Simulation summary

zinc-blende BP (F-43m), interstitial W, neutral / r2SCAN + T-matrix and Boltzmann transport (remark: this method missed its lab check; rough, as a distortion around the defect is nearly unstable; its structure depends on the supercell's size) / defect concentration for a 10% reduction in lattice thermal conductivity at 300 K 4.4e+17 per cm³ / defect concentration for a 50% reduction in lattice thermal conductivity at 300 K 7.5e+18 per cm³
hydroxylated α-Al2O3(0001), with 15.3 bridging OH per nm², band of the C-O stretch of CO bonded to Ru (the higher in wavenumber of 2 such; one mode per cell) at the reacting site after the step Ru(chd)(CO)3 → Ru(chd)(CO)2* + CO (chd = 1,3-cyclohexadiene), 1.4 nm² cell / PBEsol (remark: such values missed their lab check in r2SCAN+rVV10; the product may have lower forms) / harmonic vibrational wavenumber ν̃ 1985 cm-1
the reaction Ti(cyclo[CCHCHCHCH])(CH3)2(Cp)* → Ti(CH3)2(Cp)* + cyclo[CCHCHCHCH]* on Si-terminated C49-TiSi2(021) (axes a < c < b) / harmonic transition-state theory on r2SCAN+rVV10//rev-vdW-DF2 (remark: the same calculation in rev-vdW-DF2 missed its lab check on barriers; DFT didn't follow the whole path) / decadic logarithm of the forward rate coefficient in s⁻¹ at 200 °C 1.4 / decadic logarithm of the forward rate coefficient in s⁻¹ at 300 °C 3.5 / decadic logarithm of the forward rate coefficient in s⁻¹ at 400 °C 5.0 / log10(k_rev/s⁻¹) at 300 °C, per site at unit coverages 0.7
gaseous RuF4I / ωB97X-D3(BJ) / electric dipole magnitude 2.56 D
the aqueous reaction SiH2F(SiH3) + HOCl → HCl + SiH2F(OSiH3), undissociated molecules at 1 mol/L in pure water, no explicit solvent / ωB97M-V/SMD//B3LYP-D4 (remark: checked against only a few measurements) / ΔG at 25 °C -451.0 kJ mol⁻¹ / electronic reaction energy -458.4 kJ mol⁻¹
Ga7AlAs8 (F-43m), Pb on Ga's site, an ordered alloy, on the 4a site with 4 As neighbours at a mean 2.46 Å / r2SCAN / net atomic charge of Pb from Bader analysis, defect charge state +1 0.60 e / net atomic charge of Pb from Bader analysis, defect charge state 0 0.58 e
amorphous Ru48Al12O40, melt-quenched / PBEsol (remark: its elements have begun to separate, so it may depend on the cell's size; a learned potential made the glass) / mass density 7.88 g/cm³
clean Si(111)-2×2 with adatoms, reaction Si3H8(g) → Si2H5* + SiH3* (dissociative adsorption; Si2H5 goes to the Si adatom and SiH3 to the Si rest atom) at an adatom and the nearest rest atom (bare Si and bare Si), 1.54 nm² cell / r2SCAN+rVV10 / zero-point correction to the barrier height measured from the adsorbed reactants -0.01 eV / zero-point energy of the transition state relative to that of the isolated reactants 0.00 eV / ΔE_ZPE for reactant adsorption before reaction 0.01 eV / ΔZPE_rxn (separated reactants → product) 0.05 eV
gas-phase ligand-exchange reaction WO₂(CH₃)Cl + Al(CH₃)₃ → WO₂(CH₃)₂ + Al(CH₃)₂Cl / PW6B95-D3(BJ)//ωB97X-D3(BJ) (remark: not checked against measurements; the saddle lies below the separated products) / H(TS) − H(separated reactants) at 298 K on the singlet (S = 0) surface -55.9 kJ mol⁻¹
amorphous-phase In₂O₃, O atom (bonded to 4 In; 2.88 Å from the defect) at interstitial H (charge +1; as a hydroxyl; nearest metals In at 2.5 Å, In at 2.6 Å, In at 2.7 Å, In at 2.8 Å and In at 3.0 Å) / HSE06 on r2SCAN geometries (remark: such values missed their lab check; a learned potential made the glass) / ¹⁷O NMR quadrupolar coupling parameter C_Q -1.66 MHz
H penetration into Pt(111), the most weakly bound atom of an adsorbed layer of 10.6 H atoms/nm² (5 per cell), with the others left on the surface, from its most stable site up to 2.15 Å deep to that 2.15 to 4.3 Å deep / RPBE on rescaled rev-vdW-DF2 geometries (remark: not checked against measurements) / ZPE-uncorrected overall barrier 0.21 eV
diffusion of the substitutional S–Al-vacancy pair along the Σ3 (112)[1-10] STGB of CsCl-type NiAl / PBEsol (remark: not checked against measurements; may depend on the cell's width; the defect's lowest form includes an antisite, and might come apart) / defect segregation energy with respect to bulk NiAl (negative = bound) -0.69 eV